[DFT (r2SCAN)] O interstitial at the asymmetric 64° (8 -9 1 12)/(3 2 -5 -18) grain boundary in hcp Ru, rank 47 among 159 sites, lowest MLIP energy first, solute density 0.8 nm⁻² (remark: not checked against measurements): solute segregation energy with respect to the most stable solute site in bulk Ru (negative for attraction) = -1.57 eV